FeCo4Ni4 (I4/mmm), (301) surface by r2SCAN → workfunction 4.9 eV
Ge2MoO6 (C2/c) by r2SCAN+U+rVV10 (remark: without LO-TO splitting) → highest Γ-point phonon frequency 983 cm^-1
CdVO3Cl (Pnma) by r2SCAN+rVV10, without spin-orbit coupling, over all directions → m_e* 8.00 mₑ
Sr₂Y₂O₅ (No. 55) by DD-RSH-CAM with spin-orbit coupling → computed energy band gap 6.0 eV
NdTh (R-3m) by r2SCAN+rVV10 → formation energy per atom 0.0 eV atom⁻¹
NaCaBi₂ (No. 123) by r2SCAN → computed energy band gap 0.0 eV
CuZnW₂O₈ (No. 1) by r2SCAN → average volume per atom 11 A^3/atom
Y₃GaN (No. 221), (210) surface plane by r2SCAN → workfunction 3.2 eV